Simulation summary

crystal, system, method, remark, solution energy with α-cristobalite consumed and monoclinic HfO2 released [eV per Si], doping-induced change in the vacuum level difference (dopant-side surface minus opposite surface) [eV]
Pca2_1 Hf0.5Zr0.5O2 (010) slab in vacuum (6 cation layers), "polar axis c, Hf and Zr in alternate planes, 2×1 cell, bare, doped with 1 Si for Hf per 53 Å² cell, dopants in the second cation layer", r2SCAN+rVV10, not checked against measurements, -0.124, 0.13